r2SCAN+rVV10 run on Gd-doped antipolar orthorhombic Pbca HfO2 with 6.25% Gd on the cation sites and 1.56% charge-compensating O vacancies on the O sites, +2% biaxial strain relative to the polar phase's (111) plane, lowest-energy orientation for this phase, one Hf30Gd2O63 SQS cell finished: average AIM (Bader) charge of Gd = 2.22 e, average AIM (Bader) charge of Hf = 2.73 e, average AIM (Bader) charge of O = -1.37 e
r2SCAN+rVV10//rev-vdW-DF2 run on reaction Cu(hfac)(vtms)* + H* → Cu(vtms)* + Hhfac* on Al/Cu-terminated η2-CuAl(001) (axes b < c < a), Hhfac: hexafluoroacetylacetone (enol), hfac: hexafluoroacetylacetonate, vtms: vinyltrimethylsilane, SiC5H12 (remark: the same calculation in rev-vdW-DF2 missed its lab check; the saddle is only one stage's, and another may be higher; DFT didn't follow the whole path) finished: transition-state energy relative to the separately adsorbed reactants = 1.43 eV
DFT-HSE06 run on Zn on Hf's site near the interface of amorphous HfO2 on amorphous InGaZnO4, 1.3 Å into the amorphous HfO2 from interface 2, at a site bonded to 6 O (remark: one site in one model; shallow levels aren't counted; includes a wider rearrangement of the stack) finished: preferred charge state for a Fermi level at the valence band top of amorphous InGaZnO4 = 2 e, thermodynamically stable charge state for EF at the a-InGaZnO4 CBM = -2 e
r2SCAN-D4/SMD//B3LYP-D4 run on the aqueous cleavage of the Si-O bond of Si(OSiH3)2F-OSiH3 (a cluster model of SiO2) by NH2OH (by its O), 3 further explicit waters, etchant at 1 mol/L, associative path (remark: this method missed its lab check) finished: Gibbs energy change ΔG for forming the prereaction complex from the separated reactants at 25 °C = 23.8 kJ mol⁻¹, Gibbs energy of activation Δ‡G for TS1 measured from the isolated reactants (formation of the Si-O bond, 25 °C) = 39.3 kJ mol⁻¹, G_rel of the 1st intermediate (adduct, T = 25 °C, referenced to separated reactants) = 11.4 kJ mol⁻¹, relative Gibbs energy of the adduct INT2 (25 °C, separated reactants as zero) = 67.2 kJ mol⁻¹, relative Gibbs energy of the post-reaction complex (25 °C, separated reactants as zero) = 20.2 kJ mol⁻¹
rev-vdW-DF2 run on β-Si3N4(0001) with 6.0 NH2/nm² and 6.0 NH/nm², band of the Si-N stretch of NH2 bonded to Hf and Si (mixed with the Si-N stretch of NH bonded to Hf and Si; symmetric Si-N stretch of N bonded to Hf and two Si; the higher in wavenumber of 2 such; 2 modes per cell) at the reacting site after the step N-H* + N-HfCl3* → (N)2HfCl2* + HCl (earlier: HfCl4 binds at N-H and loses Cl as HCl), in-plane cell area of 1.5 nm² (remark: not checked against measurements; the product may have lower forms) finished: out-of-plane IR intensity per cell = 38 km/mol
r2SCAN+rVV10 on rescaled r2SCAN geometries run on Ta4N3 (I4/mmm), F bound to the N vacancy, energetically most favorable N site (remark: not checked against measurements; includes the vacancy's move to another kind of site) finished: log10 of the vacancy concentration per host atom required to trap 50% of the F at 100 °C = -14.9, log10 of the vacancy concentration per host atom required to trap 50% of the F at 400 °C = -8.2, log10 of the vacancy concentration per host atom required to trap 50% of the F at 800 °C = -5.0
r2SCAN-D4/SMD//B3LYP-D4 run on Ge–Ge oxidation in Ge(OH)3–GeH3 (Ge cluster model) by ClO⁻(aq), extra explicit H2O: 3, etchant: 1 mol/L, mechanism: one-step oxidation (remark: this method missed its lab check) finished: Gibbs energy change ΔG for forming the prereaction complex from the separated reactants at 25 °C = 18.5 kJ mol⁻¹, Gibbs energy of the transition state relative to the separated reactants (2 Ge-O bonds form, Ge-Ge breaks and O-Cl breaks, 25 °C) = 36.9 kJ/mol, relative Gibbs energy of the post-reaction complex (25 °C, separated reactants as zero) = -333.6 kJ mol⁻¹
r2SCAN+rVV10 run on Fe_5/Si(100)-p(2×2), clean, asymmetric dimers, most stable three-dimensional or standing geometry (remark: an atom lies within the surface) finished: closest Fe···Fe contact within the cluster = 2.37 Å, d_min(Si_surf) = 2.21 Å, net Bader charge of the cluster = 0.39 e, cluster-projected net spin moment, Hirshfeld scheme = 14.9 Bohr magnetons, E_adh (vs. isolated cluster at its as-adsorbed geometry, positive if bound) = 9.84 eV
DFT-r2SCAN run on GaSb (F-43m), [100] tensile test under a steady hydrostatic tensile preload of 2 GPa, otherwise free to deform, stress and strain zeroed after preloading finished: volume change at 30% tensile strain = 19.3 %, volume change at 32.5% tensile strain = 20.3 %, volume change at 35% tensile strain = 19.8 %
PBEsol on HSE06 geometries run on periclase (MgO), complex of B replacing Mg and B replacing Mg, net charge -1, spin state S = 1/2, defect symmetry ~C2v finished: sum of B atomic spin populations = 0.60 electrons, sum of Mg atomic spin populations = 0.06 electrons, sum of O atomic spin populations = 0.34 electrons
DFT-PBEsol run on Al3Sc (Pm-3m), Ge randomly substituted for Al, defect-to-lattice-site ratio 5.8:100, corresponding to 8% of the aluminum positions finished: typical Ge–Ge NN distance = 3.38 Å, typical separation of Ge from its nearest Sc neighbour = 2.81 Å, typical separation of Ge from its nearest Al neighbour = 2.86 Å, typical Sc–Sc NN distance = 4.01 Å, typical separation of Sc from its nearest Al neighbour = 2.86 Å, typical Al–Al NN distance = 2.85 Å
DFT-r2SCAN run on a-In–Ga–Zn–O with cation ratio In:Ga:Zn = 1:1:2, O atom (bonded to 1 In, 1 Ga and 2 Zn; 3.74 Å from the defect) at an O vacancy (charge +2; the missing O was bonded to 2 In and 2 Zn; nearest metals Zn at 1.8 Å, In at 2.3 Å, In at 2.3 Å, Zn at 2.8 Å and Ga at 3.3 Å) (remark: such values missed their lab check; a learned potential made the glass; the sign means little, as η is near 1) finished: C_Q(¹⁷O) = 3.67 MHz, quadrupolar asymmetry = 0.97
DFT-PBEsol run on CaF2 (Fm-3m), N migration by the interstitial mechanism, path: the lowest for long-range travel, charge +1 (remark: the supercell may bias an open shell's anisotropy; not checked against measurements) finished: lowest principal value of the elastic dipole difference, saddle point minus orientation-averaged ground state (positive = expansive) = -2.8 eV, middle eigenvalue of ΔP = P_saddle − ⟨P_ground state⟩, with ⟨ ⟩ the average over orientations (positive for lattice expansion) = 1.1 eV, largest eigenvalue of ΔPij = Pij(saddle) − ⟨Pij(ground state)⟩ averaged over orientations (positive for lattice expansion) = 1.1 eV
DFT-r2SCAN run on monoclinic ZrO2 (P21/c), Sr replacing Zr, spin-polarized, total moment 0 μB at charge state 0 and 1 μB at charge state -1, not the lowest-energy structure but a metastable one at charge state 0 (remark: one charge is never the lowest (negative U); from an extrapolated curve; such values missed their lab check) finished: Franck–Condon shift dFC in charge state 0, from the geometry of charge state -1 = 1.23 eV, electron–phonon coupling strength (Huang–Rhys factor) in charge state 0, from the geometry of charge state -1 = 22, Franck–Condon shift dFC in charge state -1, from the geometry of charge state 0 = 3.66 eV, electron–phonon coupling strength (Huang–Rhys factor) in charge state -1, from the geometry of charge state 0 = 110
DFT-HSE06 run on 3C-SiC (F-43m), Zn on Si's site, 3C polytype, charge 0, spin 1, about C3v symmetry, nucleus: Zn with 4 C at 1.96 to 2.09 Å, part of the defect, 2.08 Å from the atom with the most spin (remark: the isotropic part lacks core polarization) finished: ⁶⁷Zn principal hyperfine coupling constant (smallest in magnitude) = -39.6 MHz, ⁶⁷Zn principal hyperfine coupling constant (intermediate in magnitude) = -39.6 MHz, zinc-67 hyperfine interaction along the principal axis of strongest coupling = -57.8 MHz
PBEsol on rescaled r2SCAN geometries run on Pt2Si (I4/mmm), unsupported 0.41-nm-thick nanosheet with (112) faces, made, thickness of 2 atomic planes (remark: this method missed its lab check on elements' work functions) finished: electron work function = 5.49 eV
r2SCAN+rVV10 run on freestanding (110)-oriented rutile TiO2 (P42/mnm) film 6 cation layers thick, 2×1 in-plane supercell, bare slab, 2 Ga replacing Ti plus 1 O vacancy in a 38 Å² cell, dopants in the topmost cation layer (remark: not checked against measurements) finished: solution energy (taking up β-Ga2O3 and giving off rutile TiO2) = 0.644 eV per Ga, vacuum-level offset of the doped film minus that of the undoped film (dopant-side face relative to the opposite face) = -0.34 eV
TASK run on an O vacancy near the interface of amorphous HfO2 on amorphous SiO2, 0.8 Å into the amorphous SiO2 from interface 1 (remark: one site in one model; shallow levels aren't counted; a nearby site is lower; a lower state of another sort isn't counted; includes a wider rearrangement of the stack) finished: preferred charge state for a Fermi level at the valence band top of amorphous HfO2 = 2 e, thermodynamically stable charge state for EF at the a-HfO2 CBM = -2 e
DD-PBE0 on HSE06 geometries run on HfZrO4 (Pc), complex of La replacing Zr and Si replacing Hf, polar orthorhombic phase, Hf and Zr in alternate (001) planes, charge 0, spin 1/2, about C1 symmetry, nucleus: Zr with 7 O at 2.03 to 2.41 Å, 2.05 Å from the atom with the most spin (remark: a lower, rearranged state exists; the sign means little, as η is near 1) finished: CQ(⁹¹Zr) = -30.3 MHz
DFT-PBEsol run on anatase TiO2 with 1 In for Ti and 1 V for Ti in 16 formula units, lowest arrangement found, stress-free, space group P1, the ideal anatase cell's axes a ≤ b (remark: the same calculation in r2SCAN+rVV10 missed its lab check; the cell is polar, so this may be a frozen ferroelectric's response) finished: soft-mode wavenumber along a = 34 1/cm, ω_soft (E ∥ b) = 229 1/cm, soft-mode frequency (E ∥ c) = 306 1/cm, fraction of the a-axis ionic permittivity due to the soft mode = 0.65, soft-mode fraction of the ionic dielectric constant along b = 0.10, soft-mode dielectric strength normalised to the sum over all polar phonons (E ∥ c) = 0.17
RPBE on r2SCAN geometries run on bare Cu(111), one impact of a neutral 50 eV Ar atom, incident at 30° from the normal, on a line that passes 0.53 Å from Cu at the top and 1.92 Å from Cu at the top, slab at 0 K (remark: not checked against measurements; one trajectory, not a mean) finished: net energy change of the relaxed slab plus any departed species at rest, relative to the pristine slab and the free projectile = 1.32 eV
DFT-HSE06 run on hexagonal La2O3 (P-3m1), Co on La's site, net spin 5 μB at charge +3 and 6 μB at charge +2 (remark: the same atoms are lower as another defect; may be a broken-symmetry spin state; the spin is unsure; such values missed their lab check) finished: effective phonon frequency ħΩ for charge state +3 in the +3/+2 configuration coordinate diagram = 18 meV, Franck–Condon shift dFC in charge state +2, from the geometry of charge state +3 = 1.18 eV, electron–phonon coupling strength (Huang–Rhys factor) in charge state +2, from the geometry of charge state +3 = 48, effective phonon frequency ħΩ for charge state +2 in the +3/+2 configuration coordinate diagram = 20 meV, emission linewidth at 0 K for electron capture by the +3 charge state = 0.42 eV
DFT-r2SCAN run on alpha-GaN, complex of Sc replacing Ga and a N self-interstitial, charge +1, Cs symmetry, atom: the defect's N, with 1 N, 1 Ga and 1 Sc as neighbours finished: ωE (stiffest axis, all other atoms clamped) = 1145 1/cm, second-highest vibrational wavenumber from the single-atom partial Hessian (all other atoms frozen) = 568 1/cm, Einstein wavenumber along the softest principal axis (all other atoms fixed) = 204 1/cm
optB88-vdW//rev-vdW-DF2 run on reaction Me-amd* → CH3CNCH3* + CH3N* on Al/Cu-terminated θ-CuAl2(101), Me-amd: N,N'-dimethylacetamidinate (remark: not checked against measurements) finished: energy change of the surface reaction, each species adsorbed on its own = -0.18 eV